Crystal	System	Theory	Remark	Vertical level above valence band of Si (charge +1 to 0) [eV]	Relaxation energy after the vertical transition (charge +1 to 0) [eV]	Mass-weighted displacement ΔQ between the charge states (+1/0) [amu^½ Å]
a Si vacancy near the interface of Si4O5N2 on Si(001)	0.6 Å into the Si from interface 2, at a site bonded to 2 O + 2 Si	DFT-HSE06	one site in one model; one charge is only metastable; includes a wider rearrangement of the stack; the carrier is trapped on other atoms nearby; this method missed its lab check; includes rebonding	0.74	1.24	20.7